First-principles data

1. monoclinic Rb$_{3}$KI$_{8}$ in Cm, no. 8: DFT-r2SCAN (remark: doubtful) hole mass (harmonic mean over directions) 0.397 m_e
2. tetragonal Ni$_{2}$GeS$_{4}$ in I$\bar{4}$2m, no. 121: MACE-MPA-0 (machine-learned potential) formation energy -0.3 eV per atom
3. orthorhombic K$_{2}$Li$_{4}$BiAs in Pmm2, no. 25: PBEsol+D3(BJ) bulk modulus 21 GPa
4. orthorhombic Zr$_{4}$PdAg in Cmmm, no. 65: rev-vdW-DF2 density of states within about 0.2 eV of the Fermi level 0.554 states/eV per atom